Computed values

Formula  Symmetry  Functional  Result
YbIrF7  P21  hybrid DFT (HSE06)  calculated smallest valence-to-conduction band separation at the same k-point 2.17 eV
Li<sub>2</sub>Ac<sub>3</sub>Tl<sub>4</sub>  C2/m, No. 12  DFT (r2SCAN)  maximum ρλ over the transport axes 43.8 ×10⁻¹⁶ Ω m²; transport spin polarisation 9 %
Pd<sub>3</sub>In<sub>2</sub>  P6<sub>3</sub>/mmc, No. 194  DFT (r2SCAN)  Im ε<sub>inter</sub> at ħω = 3 eV 9.8; Im ε<sub>inter</sub> at ħω = 5 eV 5.0
LaFeCN  P4/nmm, No. 129  DFT (r2SCAN)  first-neighbor distance r(C–N) 1.41 Å; first-neighbor distance r(Fe–C) 2.19 Å; first-neighbor distance r(La–N) 2.55 Å
Y2NiZn3  Pmm2  DFT (r2SCAN)  enthalpy of formation -0.4 eV atom⁻¹
Cs<sub>4</sub>Ti<sub>3</sub>S<sub>14</sub>  C2/c, No. 15  r2SCAN+rVV10  modulus of rigidity 11.2 GPa; Young's modulus E 28.8 GPa; Poisson's ratio 0.28; ρ<sub>calc</sub> 3.32 g cm⁻³; bulk modulus −V(∂P/∂V) 20.9 GPa; universal anisotropic index 1.3
Ca<sub>2</sub>Y<sub>3</sub>Sn<sub>4</sub>  P2<sub>1</sub>/c, No. 14  DFT (r2SCAN)  calcium electric field gradient (V<sub>zz</sub>) -1.02 ×10²¹ V/m²; η<sub>Q</sub>(Ca) 0.92; magnitude of C<sub>Q</sub>(Ca) 1.01 MHz; highest Ca NQR frequency 0.197 MHz
Cr<sub>2</sub>SnGeO<sub>8</sub>  C2/m, No. 12  r2SCAN+U  modulus of rigidity 117 GPa; Young's modulus E 299 GPa; Poisson's ratio 0.27; ρ<sub>calc</sub> 5.77 g cm⁻³; bulk modulus −V(∂P/∂V) 214 GPa; universal anisotropic index 1.7
NiGa(BO<sub>3</sub>)<sub>2</sub>  P-1, No. 2  r2SCAN+U  bulk elastic modulus 180 GPa
lanthanum orthoantimonate  P2<sub>1</sub>/c, No. 14  hybrid DFT (HSE06)  calculated smallest valence-to-conduction band separation at the same k-point 4.09 eV; calculated band gap in the presence of spin-orbit coupling 4.05 eV; calculated direct band gap with SOC 4.09 eV
Sm<sub>3</sub>Ru<sub>2</sub>Ge<sub>2</sub>  Pbcm, No. 57  DFT (r2SCAN)  real part of the dielectric function at 633 nm 1.3; imaginary relative permittivity (2nk) at 633 nm 22
Y<sub>8</sub>Sc  I4/mmm, No. 139  DFT (r2SCAN)  11 component of the elastic stiffness tensor in Voigt notation 76.1 GPa; 12 component of the elastic stiffness tensor in Voigt notation 7.3 GPa; 13 component of the elastic stiffness tensor in Voigt notation 31.5 GPa; 33 component of the elastic stiffness tensor in Voigt notation 55.4 GPa; 44 component of the elastic stiffness tensor in Voigt notation 34.4 GPa; 66 component of the elastic stiffness tensor in Voigt notation 12.2 GPa